{"formula": "Al2O3(0001) (α phase, clean surface)", "case": "surface Al atom (bonded to 3 O, and to Cl of the adsorbate; 0.5 Å above the adsorbate-free surface's top heavy atom; one of 2 alike) beside the adsorbed product of the step HfCl3* → HfCl2* + Cl* (earlier: HfCl4 dissociates at its bond to Cl), coverage 0.73 per nm²", "xc": "HSE06 ΔSCF on r2SCAN+rVV10 geometries", "remark": "its lab check passed, but had no case like this; the product may have lower forms", "Al 2p3/2 BE shift from the substrate signal [eV]": -0.66}